DFT results

* dissociative electron attachment to gas-phase Bi(SH)2 forming SH⁻ and Bi(SH): r²SCAN-D4//ωB97X-D3(BJ) (remark: not checked against measurements) 0 K thermochemical threshold energy -0.21 eV
* the gas-phase dissociative electron attachment e⁻ + SiH3(hmds) → SiH3⁻ + hmds, hmds: bis(trimethylsilyl)amido: PBE0-D3(BJ)//ωB97X-D3(BJ) (remark: not checked against measurements) 0 K thermochemical threshold energy 3.08 eV